1. Nb3Ni in Pm-3n: r²SCAN density 8.60 g/cm³, energy above competing phases 60 meV/atom, cohesive energy 6.03 eV/atom, states at Fermi level 0.95 per eV per atom
2. Al₂NbN₄H₂ in P6₃/mmc: r²SCAN density 3.81 g/cm³, energy above competing phases 76 meV/atom, cohesive energy 5.23 eV/atom, states at Fermi level 0.16 per eV per atom
3. Hf₃Ti₃N₅ in C2/m: r²SCAN density 9.77 g/cm³, energy above competing phases 60 meV/atom, cohesive energy 6.95 eV/atom, states at Fermi level 0.48 per eV per atom
4. rutile cobaltous fluoride: r2SCAN+U density 4.59 g/cm³, energy above competing phases -343 meV/atom [lab value: density = 4.46 g/cm³ (298 K)]
5. Zr3Ni3Sb4 in I-43d: r2SCAN+rVV10 density 8.36 g/cm³, energy above competing phases -5 meV/atom, cohesive energy 5.12 eV/atom
6. Mg4TeSe3 in P3m1: r2SCAN+rVV10 density 3.45 g/cm³, energy above competing phases 32 meV/atom, cohesive energy 3.56 eV/atom
7. PdP₂ (palladium diphosphide) in C2/c: r²SCAN density 5.52 g/cm³, cohesive energy 4.12 eV/atom [lab value: density = 5.638 g/cm³ (x-ray)]
8. Ba7Ru8O32 in P1: r²SCAN density 4.59 g/cm³, states at Fermi level 0.29 per eV per atom
9. HfZrO₄ (hafnium zirconate) in P1̄: r²SCAN density 7.47 g/cm³, energy above competing phases 35 meV/atom, cohesive energy 7.64 eV/atom
10. MgZnSiO4 in R-3: r²SCAN density 3.47 g/cm³, energy above competing phases 19 meV/atom, cohesive energy 5.40 eV/atom
11. Fe₂Cr₂O₉ in C2/c: r2SCAN+U+rVV10 density 2.79 g/cm³, energy above competing phases 114 meV/atom
12. PdBe in Pnma: r²SCAN density 8.59 g/cm³, energy above competing phases -43 meV/atom, cohesive energy 4.53 eV/atom, states at Fermi level 0.11 per eV per atom [lab value: PdBe (Pm-3m): density = 8.54 g/cm³ (X-ray density)]
13. Sr₂InAsO₆ in P2₁/c: r²SCAN density 6.22 g/cm³, energy above competing phases 109 meV/atom, cohesive energy 4.90 eV/atom
14. Ag₈BeV₇F₄₈ in C2/m: r²SCAN density 3.93 g/cm³, energy above competing phases 39 meV/atom, cohesive energy 4.05 eV/atom, states at Fermi level 0.16 per eV per atom
15. Ca2BiO2(AsO4) in Cmc21: r²SCAN density 5.20 g/cm³, energy above competing phases -28 meV/atom, cohesive energy 4.94 eV/atom
16. AlZr₃Ge₂Te₃ in Pmm2: r2SCAN+rVV10 density 7.05 g/cm³, energy above competing phases 16 meV/atom, cohesive energy 5.02 eV/atom, states at Fermi level 0.28 per eV per atom